With DFT-r2SCAN, we obtain for a Si vacancy near the SiO2/4H-SiC(11-20) interface (in 4H-SiC, d = 2.3 Å from interface 1, site CN = 4 (C)) (remark: one site in one model; the defect moves or rebonds away from this site; the same calculation in HSE06 missed its lab check) a transition level above valence band of 4H-SiC (-1/-2) of 2.23 eV.

Calculations on an interstitial C defect in the near-interface region of an Al2O3/4H-SiC(0001) stack (4.4 Å inside the a-Al2O3 layer, measured from interface 2 with the C-face (000-1) of 4H-SiC, charge +2: bonded to 1 Al + 2 O, charge -2: bonded to 3 Al + 1 O) with TASK (remark: one site in one model; includes a wider rearrangement of the stack; the defect moves or rebonds away from this site; the same calculation in HSE06 missed its lab check) yield a transition level above valence band of 4H-SiC (-1/-2) of 2.03 eV.